Calculations on the aqueous cleavage of the Si-O bond of Si(OH)2F-OH by HF with H3O⁺ (3 further explicit waters, etchant at 1 mol/L, its parts already together, associative path) with r²SCAN-D4/SMD//B3LYP-D4 (remark: this method missed its lab check; in ωB97M-V/SMD it lies below a neighboring minimum, so is no barrier from that side) yield a Gibbs free energy change from the isolated reactants to the second transition state (hydrogen transfer) at 25 °C of 21.6 kJ/mol.

With RPBE//rev-vdW-DF2, we obtain for the bond scission of adsorbed CH3CH2CH2 that gives CH3CHCH2* and H* on rhodium (211) an activation energy (E_a) relative to the adsorbed reactant state of 0.19 eV.

With B3LYP-D4/C-PCM with no outer waters, we obtain for aqueous [FeF2(H2O)4]⁺ (octahedral, sextet) a Fe–F bond distance of 1.845 Å, a distance from Fe to the nearest coordinated water oxygen of 2.109 Å and a longest Fe–water bond distance of 2.139 Å.

Calculations on gaseous CF3CH2CHF2 (name: 1,1,1,3,3-pentafluoropropane) with r²SCAN-D4//ωB97X-D3(BJ) (remark: the ion is at best metastable) yield an adiabatic ionisation energy of 11.60 eV.

Calculations on the product adduct in the gas-phase ligand-exchange reaction of Hf(CH3O)4 with AlH3 to give HfH(CH3O)3 and AlH2(CH3O) (spin-zero state) with PW6B95-D3(BJ)//ωB97X-D3(BJ) (remark: not checked against measurements) yield an enthalpy relative to the separated reactants at 298 K of -173.5 kJ/mol.

Calculations on the silicon nitride wet-etch step in which aqueous F⁻ with NH4⁺ breaks the Si-N bond of the model cluster Si(NH2)2F-NHSiH3 (3 extra explicit H2O, [preassociated etchant] = 1 M, associative mechanism) with LC-ωPBE-D3(BJ)/SMD//B3LYP-D4 (remark: this method missed its lab check) yield a ΔG of the product complex vs. separated reactants (25 °C) of -61.1 kJ/mol.

Calculations on a polar Pca2_1 Hf0.5Zr0.5O2(001) slab between the (110) faces of two molybdenum electrodes shorted together (8-cation-layer ordered-alloy film, bcc-Mo electrodes strained to the film lattice, monodomain, sharp interfaces, P relative to cubic fluorite, topmost cation layer fully substituted with Al, 1/2 O vacancies at the top interface per cation in that layer, P pointing toward the top electrode) with r²SCAN+rVV10 (remark: the same calculation in HSE06 missed its lab check) yield an n-type Schottky barrier with polarisation pointing away from the interface of 1.55 eV, an electron injection barrier at the electrode to which the polarization points of 0.94 eV, a hole barrier Φ_h at the interface with negative bound polarization charge of 3.04 eV and a p-type Schottky barrier with polarisation pointing towards the interface of 3.64 eV.

Calculations on a C atom (in CHF; bonded to H and F, and to 2 Ru of the surface) of reacted CF (turned into CHF (with H from the slab, on Ru)) on H-covered Ru(0001) (θ = 1 ML, fcc sites) (coverage 0.99 × 10¹⁴ cm⁻²) with PBEsol ΔSCF on r²SCAN+rVV10 geometries (remark: its lab check passed, but had no case like this; other products may be lower) yield a binding energy of the C 1s photoemission line (zero at the Fermi level, calibrated using one measured line) of 284.93 eV.

With transition-state theory on r²SCAN+rVV10, we obtain for the etch step (*Si)2(*SiH)Si(CH3) + HCl(g) → (*Si)2SiCl(CH3) + *SiH2 (HCl breaking the Si-Si dimer bond) on Si(100)-(2×1), with one H on each dimer atom (1.18 nm² cell) (remark: this method missed its lab check on barriers) a log₁₀[r(1 Torr, 25 °C)/s⁻¹] for reaction from the gas phase (r per free site) of -14.7, a log₁₀[r(1 Torr, 250 °C)/s⁻¹] for reaction from the gas phase (r per free site) of -7.2, a log₁₀[r(1 Torr, 600 °C)/s⁻¹] for reaction from the gas phase (r per free site) of -3.0 and a log10 of the rate constant in s⁻¹ for reaction from the adsorbed state at 25 °C of -7.8.

Calculations on an O atom (bonded to 2 In and 2 Zn at 2.00 to 2.18 Å) in amorphous In-Ga-Zn oxide (In:Ga:Zn = 2:1:1) (defect-free, quenched sample 5) with LAK on r²SCAN geometries (remark: such values missed their lab check; a learned potential made the glass) yield a C_Q (e²qQ/h) of ¹⁷O of -2.53 MHz.

Calculations on the reaction O-H* + SiHCl3 → O-SiHCl2* + HCl on a-Al2O3 (7.2 OH/nm²) (1.11 nm² supercell, gas pressure 10 Pa) with transition-state theory on HSE06-D3(BJ)//r²SCAN+rVV10 (remark: r2SCAN+rVV10 missed its lab check on sticking probabilities; one patch of a glass that a learned potential made; other bonds change too; the slab has a lower form) yield a log10(k_rev/s⁻¹) at 250 °C of 6.2 and a decadic logarithm of the reaction probability per incident molecule at 250 °C of 0.0.

Calculations on a boron interstitial (B(i)) in monoclinic HfO2 (charge +2, spin 1/2, about C1 symmetry, nucleus: O with 1 B at 1.44 Å and 3 Hf at 2.20 to 2.31 Å, 1.44 Å from the atom with the most spin) with PBEsol on HSE06 geometries (remark: this charge is never the stable one; the sign means little, as η is near 1) yield a ¹⁷O nuclear quadrupole coupling e²Qq/h of -3.38 MHz.

Calculations on Ruddlesden-Popper Ca2TiO4 ((001) film at 0% biaxial strain, space group Pbca, the ideal Ruddlesden-Popper cell's axes a ≤ b) with PBEsol on r²SCAN+rVV10 geometries (remark: not checked against measurements) yield a mean Born dynamical charge of oxygen in the a direction of -2.86 e, a bb component of the Born effective charge tensor averaged over O sites of -2.86 e and a ⟨Z*_cc⟩ of O of -2.65 e.

Calculations on the etch step (*O)2SiF2 + Cl2(g) → (*O)SiClF2 + *OCl (Cl2 breaking the Si-O back bond; once the site has reacted with 1 HF) on amorphous SiO2 with 1.4 free OH per nm² (at the Si that starts bonded to F at 1.58, F at 1.58, O at 1.59 and O at 1.60 Å, whose 1.59 Å bond breaks, 1.45 nm² cell) with transition-state theory on r²SCAN+rVV10 (remark: this method missed its lab check on barriers; a lower path may exist; one patch of a glass that a learned potential made; one site of one small amorphous model; the surface is metastable, as it has a lower form) yield a log₁₀[r(1 Torr, 25 °C)/s⁻¹] for reaction from the gas phase (r per free site) of -42.5, a log₁₀[r(1 Torr, 250 °C)/s⁻¹] for reaction from the gas phase (r per free site) of -23.4, a log₁₀[r(1 Torr, 600 °C)/s⁻¹] for reaction from the gas phase (r per free site) of -13.1, a log10 of the rate constant in s⁻¹ for reaction from the adsorbed state at 25 °C of -38.5, a log10 of the rate constant in s⁻¹ for reaction from the adsorbed state at 250 °C of -17.0 and a log10 of the rate constant in s⁻¹ for reaction from the adsorbed state at 600 °C of -5.6.

Calculations on an O atom (bonded to 3 In; 3.70 Å from the defect) at an O vacancy (charge 0; the missing O was bonded to 1 In and 2 Ga; nearest metals Ga at 2.0 Å, In at 2.0 Å, Ga at 2.7 Å, Ga at 3.2 Å and In at 3.5 Å) in a-In-Ga-O (cation ratio In:Ga = 3:1) with r2SCAN (remark: not checked against measurements; a learned potential made the glass; with the core hole its sign may differ) yield an O 1s binding energy shift in the initial-state approximation, relative to the O mean in the pristine film of -0.21 eV and an initial-state O 1s core-level binding energy shift relative to the same atom in the defect-free structure of -0.01 eV.

With optB88-vdW//rev-vdW-DF2, we obtain for Al(CH3CH(CH2)CH3)(Me-amd)* → Al(CH3CH(CH2)CH3)* + Me-amd* on the Al/Co-terminated CoAl(110) surface (Me-amd: N,N'-dimethylacetamidinate) (remark: this method puts whole depositions too far uphill) an energy change of the surface reaction, each species adsorbed on its own of -0.01 eV.

Calculations on C trapped at a vacancy of Al in Al3Sc in Pm-3m (C next to 3 Al and 2 Sc) with r2SCAN yield a C LVM energy (lowest of 3 modes, fixed host) of 58 meV, an energy quantum of the second-highest of the three localised carbon vibrations with the host held fixed of 75 meV and an energy of the highest of the three local vibrational modes of C in a frozen host lattice of 85 meV.

Calculations on the aqueous cleavage of the Si-O bond of Si(CH3)3-OSi(OH)3 (a cluster model of a silylated oxide or low-k film) by H3PO4 with H3O⁺ (3 further explicit waters, etchant at 1 mol/L, its parts already together, direct path with no adduct) with ωB97M-V/C-PCM//B3LYP-D4 (remark: this method missed its lab check; the change with temperature is unreliable) yield a decadic logarithm of the Eyring–Polanyi rate per bond in s⁻¹ at 80 °C with the pre-formed etchant complex at 1 mol dm⁻³ of -3.0 and a decadic logarithm of the Eyring–Polanyi rate per bond in s⁻¹ at 160 °C with the pre-formed etchant complex at 1 mol dm⁻³ of -1.9.

With HSE06 + Boltzmann transport with a constant mean free path, we obtain for Mg2Pb in Pnma (r2SCAN structure, axes b < a < c) (remark: not checked against measurements) a [ρ(B) − ρ(0)]/ρ(0) (orbital, B ⊥ J, mean of three axes, Bλ = 100 T nm) of 3.2 %, a [ρ(B) − ρ(0)]/ρ(0) (orbital, B ⊥ J, mean of three axes, Bλ = 1000 T nm) of 73 %, a longitudinal orbital MR (three-axis average, field × mean free path = 100 T nm) of 1.1 % and a longitudinal orbital MR (three-axis average, field × mean free path = 1000 T nm) of 10 %.

With LC-ωPBE-D3(BJ)/SMD//B3LYP-D4, we obtain for HF2⁻-mediated Si–Ge bond scission in the SiGe model cluster SiH2(GeH3)-GeH3 in water (3 additional explicit H₂O, etchant at 1 mol L⁻¹, associative reaction path) (remark: this method missed its lab check) a free energy of the pre-reaction complex with respect to the isolated reactants at 25 °C of 29.4 kJ/mol, a ΔG of TS1 for Si-F bond formation at 25 °C with respect to the separate reactants of 66.5 kJ/mol, a G(first intermediate, adduct) − G(separated reactants) at 25 °C of 65.2 kJ/mol, a Gibbs free energy of the second intermediate (bond cleaved, new group on the central atom) relative to the separated reactants at 25 °C of 98.8 kJ/mol, a ΔG(25 °C) for separated reactants → TS3 (H transfer accompanying Si–F formation) of 101.2 kJ/mol and a ΔG(INT3) vs. separated reactants (bond broken, new group on the center, 25 °C) of 99.1 kJ/mol.

Calculations on gold on the silicon site (Au(Si)) in beta-Si3N4 (off-site Au, q = -3, direction-averaged, carrier scattering not included) with PBEsol (partly with r²SCAN force constants) + T-matrix and Boltzmann transport (remark: the same calculation in r2SCAN missed its lab check on dopants that give free carriers; the defect's scattering is probably a little low; this method makes the pure crystal's conductivity far too high; a defect's relative effect may be much too large) yield a number density of defects degrading the 300 K lattice thermal conductivity by 10% of 1.3e+18 cm⁻³ and a number density of defects degrading the 300 K lattice thermal conductivity by 50% of 1.8e+19 cm⁻³.

With r2SCAN, we obtain for an O atom (bonded to 2 Ga and 1 Zn; to 3 Ga and 1 Zn without the defect; 3.98 Å from the defect) at interstitial H (charge -1; as a hydroxyl; nearest metals Zn at 2.4 Å, Ga at 2.5 Å, Zn at 2.6 Å, Ga at 2.7 Å and Zn at 2.7 Å) in amorphous In-Ga-Zn oxide (In:Ga:Zn = 1:2:1) (remark: such values missed their lab check; a learned potential made the glass; it may ionize in a larger cell; metals trap two of the electrons, and in HSE06 such forms are almost never as stable as charge +1) a C_Q (e²qQ/h) of ¹⁷O of 4.06 MHz and an asymmetry η_Q of the quadrupole coupling tensor of 0.79.

With CCSD(T)//ωB97X-D3(BJ), we obtain for the gas-phase dissociation GaMe(OEt) → Ga(OEt) + CH3 (remark: not checked against measurements) an energy required to break the bond at T = 0 K of 0.87 eV.

With rev-vdW-DF2, we obtain for the band of the scissor of CH2 bonded to C and S (one mode per cell) at the reacting site after the step EtSH → SEt* + H* (EtSH dissociates at a bond to H) on clean Mo(110) (in-plane cell area of 1.1 nm²) (remark: not checked against measurements; the product may have lower forms) an IR intensity per cell from the dynamic dipole normal to the surface of 0.8 km/mol.